fifth transition state in the aqueous cleavage of the Ge-Si bond of Ge(SiH3)F2-SiH3 (a cluster model of SiGe) by HF2⁻, 3 further explicit waters, etchant at 1 mol/L, associative path; at this point: 2 H transfers
functional: B3LYP-D4/C-PCM
Ge-Si distance (bond to the leaving group): 4.950 Å
magnitude of the imaginary frequency: 593 cm-1